Calculated properties

Crystal & Space group & System & measured & Functional & Remark & Result \\
\hline
Sc4GaN3 & P6_3/mmc, No. 194 & tungsten substituting for scandium (3-fold site), x_W = 3.12% & - & GGA-PBEsol & - & density of states within about 0.4 eV of the Fermi energy 0.234 states/eV per atom \\
MgCd2Zn2Se5 (11-20) surface & R3m, No. 160 & t_film = 6.2 Å & - & optPBE-vdW & doubtful: it includes the strain energy of another functional's geometry & surface energy 0.45 J/m2 \\
Zr6CN2 & P-31m, No. 162 & - & - & r²SCAN & - & lattice constant a 5.713 Å; lattice constant c 5.322 Å \\
Sr2Pd4As3 & C2 & neutral B interstitial, 36-atom cell, from the pure elements & - & SG4 & doubtful: it includes the strain energy of another functional's geometry & ΔEf 0.52 eV \\
NbWS2Se2 & C2/m, No. 12 & - & - & mTASK & - & theoretical energy band gap 0.00 eV \\
GeTiTe3 & - & sheet & - & r²SCAN & - & density of states within about 0.4 eV of the Fermi energy 0.427 states/eV per atom; spin polarization near the Fermi level 83.58 %; highest spin magnetic moment among all atomic sites 0.942 μB \\
Y4Rh3Bi8 & P-4m2, No. 115 & neutral yttrium on the bismuth site (site 2 of 4), 30-atom simulation cell, with respect to the elemental phases & - & GGA-PBEsol & doubtful & ΔEf -0.14 eV \\
cadmium selenide & P4_2/mnm, No. 136 & - & CdSe (wurtzite, P63mc): band gap = 1.73 eV (at Γ) & GGA-PBEsol & - & theoretical energy band gap 0.66 eV \\
ZrWMo2S8 & P3m1, No. 156 & neutral vacant sulfur site (site 4 of 8), 36-atom simulation cell, with respect to the elemental phases & - & optB88-vdW & doubtful: it includes the strain energy of another functional's geometry & ΔEf 3.55 eV \\
MgPt8 & I4/mmm, No. 139 & - & - & HISS & - & density of states within about 0.2 eV of the Fermi energy 0.643 states/eV per atom \\
SrYO & C2/m & (110) surface, 7.8 Å film & - & HSE06 & doubtful: it includes the strain energy of another functional's geometry & surface energy 0.59 J/m2 \\
ordered CoGa0.8Al0.2 (1 1 0) surface & P4/mmm, No. 123 & t_film = 4.0 Å & - & HSEsol & - & theoretical energy band gap 0.00 eV \\
Ba2FeBiO6 (1 1 0) surface & Fm-3m, No. 225 & t_film = 11.7 Å & - & GGA-PBEsol & not the ground state & electron work function 4.23 eV \\
Y2Zn2Al & P4/mbm, No. 127 & - & - & rMS-RPBEl & doubtful: it includes the strain energy of another functional's geometry & ΔEf -0.41 eV atom⁻¹ \\
SrZnOTe & P6_3mc, No. 186 & - & - & HSE06 & - & volume per atom 23.6 Å3/atom \\
MoAl12 & Im-3, No. 204 & niobium substituting for aluminum, 1/48 substitution & - & HSE06 & - & density of states within about 0.4 eV of the Fermi energy 0.287 states/eV per atom \\
YPt2Cu2 & I4/mmm & (100) surface, 7.5 Å film & - & r2SCAN+SOC & doubtful: it includes the strain energy of another functional's geometry & surface energy 1.57 J/m2 \\
Li8TeSe3O16 & P2, No. 3 & - & - & HSE06 & doubtful: it includes the strain energy of another functional's geometry & alloy formation enthalpy from the P4122 parent compounds Li2TeO4 and Li2SeO4 5.577 meV/atom \\
InAl2P2Sb & Imm2 & - & - & GGA-PBEsol & - & orientationally averaged effective hole mass (harmonic average) 0.300 m₀; Hill shear modulus 32.99 GPa; VRH-averaged elastic modulus E 85.16 GPa; Hill-averaged Poisson ratio 0.291; Vickers hardness (empirical model) 4.981 GPa \\
CaZnAsH & R-3m, No. 166 & - & - & LDA & - & me* 0.48 m₀ \\
Cu8Al3 & C2/m & (100) surface, 4.0 Å film & - & r2SCAN+D3(BJ) & doubtful: it includes the strain energy of another functional's geometry & surface energy 2.27 J/m2 \\
Pd14ZnAs & Amm2, No. 38 & copper substituting for palladium (site 1 of 7), 1/28 substitution & - & GGA-PBEsol & - & density of states within about 0.4 eV of the Fermi energy 1.127 states/eV per atom \\
HfTaSe4 & P-1 & - & - & rev-vdW-DF2 & - & volume per atom 23.1 Å3/atom \\
cubic Laves phase TiCr2 & - & antimony substituting for titanium, x_Sb = 25% & - & HLE17 & - & density of states within about 0.4 eV of the Fermi energy 0.959 states/eV per atom \\
MoMn2Al & - & (110) thin film, ≈8 Å thick, Al → Sn substitution at the outermost Al sites & - & GGA-PBEsol & - & density of states within about 0.2 eV of the Fermi energy 0.901 states/eV per atom; spin polarization near the Fermi level -45.03 %; highest spin magnetic moment among all atomic sites 1.710 μB \\
GaAl2N3 & P31m & (10-10) surface, 14.1 Å film & - & r²SCAN & - & surface energy 2.26 J/m2 \\
Cs4RbCuSb2 & R-3m, No. 166 & - & - & SevenNet-0 (machine-learned potential) & - & Debye characteristic temperature from elastic data 119.0 K \\
BaMg2Au & Cmcm, No. 63 & - & - & r²SCAN & - & density of states within about 0.2 eV of the Fermi energy 0.532 states/eV per atom \\
Ti3TaCoAl5 & P4mm, No. 99 & - & - & r²SCAN & - & density of states within about 0.4 eV of the Fermi energy 0.647 states/eV per atom \\
IrCu8 (1 1 0) surface & I4/mmm, No. 139 & t_film = 10.8 Å & - & GGA-PBEsol & - & density of states within about 0.2 eV of the Fermi energy 0.476 states/eV per atom \\
MgZn3Si4N8 & C2, No. 5 & - & - & r²SCAN & - & me* 0.38 m₀ \\
MgCu2SiSSe3 & Cm, No. 8 & chlorine substituting for sulfur, 1/4 substitution & - & r²SCAN & - & total spin moment per cell 0.998 μB; highest spin magnetic moment among all atomic sites 0.244 μB \\